DFT results

compound & symmetry & functional & ΔH$_{f}$ [eV atom⁻¹] \\
\hline
Fe3NiN & Pm-3m & r2SCAN & -0.1 \\
F$_{4}$MgMn & Cmc2$_{1}$ & PBE & -2.8 \\
NNbS & Pmmn & r2SCAN+D3 & -1.0 \\
NbVO4 & I41md & r2SCAN+rVV10 & -2.9 \\
CsI$_{3}$Ra & Pnma & PBE & -1.7 \\
Cr$_{2}$O$_{8}$SbV & Imm2 & PBE & -1.9 \\
CrO$_{6}$SbSr$_{2}$ & R-3 & r2SCAN & -2.6 \\
CsKMn$_{2}$P$_{2}$ & P4/nmm & r2SCAN & -0.7 \\